DFT results

With PBEsol, we obtain for LaAu₂AlO₄ (C2/m, no. 12) an enthalpy of formation of -1.9 eV/atom.
Calculations on MgHf₄InC₂ (P-6m2, no. 187) with PET-OMat-S (machine-learned potential) yield an enthalpy of formation of -0.6 eV/atom.
Calculations on TiWIrCu (Pm, no. 6) with r2SCAN yield an enthalpy of formation of -0.2 eV/atom.
With SevenNet-l3i5 (machine-learned potential), we obtain for MoCu₅ (P-62m, no. 189) an enthalpy of formation of 0.2 eV/atom.
Calculations on Ni₅Si (Cmmm, no. 65) with r2SCAN (remark: doubtful: it includes the strain energy of another functional's geometry) yield an enthalpy of formation of -0.3 eV/atom.
With mBEEF, we obtain for LaBiS (P4/nmm) an enthalpy of formation of -1.6 eV/atom.
Calculations on TaRhCoCu (F-43m) with MACE-MPA-0 (machine-learned potential) yield an enthalpy of formation of -0.2 eV/atom.
With PBEsol, we obtain for Cs₂ScBr₅ (P4/mmm, no. 123) an enthalpy of formation of -2.0 eV/atom.